First-principles data

According to MACE-MPA-0+D3(BJ) (machine-learned potential), BeCd$_3$Se$_4$ (beryllium cadmium selenide) (P$\bar{4}$3m, No. 215) has a formation energy from the elements of -0.59 eV atom⁻¹.
According to SOGGA11, the In-Sn compound In$_3$Sn$_2$ (P$\bar{3}$m1, No. 164) has a formation energy from the elements of -0.04 eV atom⁻¹.
At the DFT-HSE06 level, the Sc-Ru-Ga compound Sc$_3$Ru$_2$Ga (P4/mmm, No. 123) shows a formation energy from the elements of -0.80 eV atom⁻¹.
At the DFT-HSE06 level, vanadium nitride (P$\bar{6}$2m, No. 189) shows a formation energy from the elements of -1.13 eV atom⁻¹. As measured, VN (face centred cubic, Fm-3m) has a formation enthalpy of -218 kJ/mol.
At the r2SCAN+D3(BJ) level, SnSiGe$_2$S$_4$Se$_4$ (C2/m, No. 12) shows a formation energy from the elements of -0.38 eV atom⁻¹.
According to DFT-PBEsol, Cs2Rb2AuI3 (Cmmm) has a formation energy from the elements of -1.27 eV atom⁻¹.
At the MACE-MPA-0 (machine-learned potential) level, the V-Rh compound VRh$_3$ (P6$_3$/mmc, No. 194) shows a formation energy from the elements of -0.39 eV atom⁻¹.
At the DFT-PBEsol level, corundum-type iridium(III) oxide shows a formation energy from the elements of -0.35 eV atom⁻¹.
At the rMS-RPBEl level, LiZn$_2$InO$_4$ (lithium zinc indium oxide) (I$\bar{4}$2m, No. 121) shows a formation energy from the elements of -1.39 eV atom⁻¹.
At the DFT (LDA) level, the Sc-Cu-Ag-Ga compound Sc$_4$CuAgGa$_6$ (Fmm2, No. 42) (remark: doubtful: it includes the strain energy of another functional's geometry) shows a formation energy from the elements of -0.60 eV atom⁻¹.
According to DFT-PBEsol, the Sr-Zr-Ag-Zn compound SrZrAg$_2$Zn$_2$ (P$\bar{3}$m1, No. 164) has a formation energy from the elements of -0.21 eV atom⁻¹.
According to DFT (LDA), barium aluminum tantalate (Fm$\bar{3}$m, No. 225) has a formation energy from the elements of -3.48 eV atom⁻¹.